Computed values

r2SCAN meta-GGA predicts that a Ga atom (bonded to 4 O; 2.93 Å from the defect) at an O vacancy holding two H (charge 0; as two H on metals; the missing O was bonded to 3 Ga; nearest metals Ga at 1.6 Å, Ga at 2.1 Å, Ga at 2.8 Å, Ga at 2.9 Å and Zn at 3.3 Å) in melt-quenched amorphous InGaZnO$_{4}$ (quench rate 3 K/ps) (remark: such values missed their lab check; a learned potential made the glass; includes a lasting rearrangement of the glass) has a C_Q(⁷¹Ga) of 18.2 MHz and a quadrupolar asymmetry of 0.71.